First-principles data

Task: estimate the ωB97X-D3(BJ) result for gaseous Ge(MeCp)2⁺ (doublet, rearranged, cation of: bis(methylcyclopentadienyl)germanium).
Answer: d_min(Ge–C) 2.207 angstrom